Simulation summary

| compound | space group | theory | result |
|---|---|---|---|
| hexagonal Sc4C2BiSb | P-6m2, no. 187 | DFT-r2SCAN | Sc 3d partial density of states at the Fermi level per eV per Sc atom 0.38; C 2p partial density of states at the Fermi level per eV per C atom 0.014; Bi 6s partial density of states at the Fermi level per eV per Bi atom 0.012; Bi 6p partial density of states at the Fermi level per eV per Bi atom 0.25; Sb 5s partial density of states at the Fermi level per eV per Sb atom 0.010; Sb 5p partial density of states at the Fermi level per eV per Sb atom 0.25 |
| Pd4CuSb | C2/m | DFT-r2SCAN | Pd 4d partial density of states at the Fermi level per eV per Pd atom 0.29; Cu 3d partial density of states at the Fermi level per eV per Cu atom 0.14; Sb 5s partial density of states at the Fermi level per eV per Sb atom 0.096; Sb 5p partial density of states at the Fermi level per eV per Sb atom 0.43 |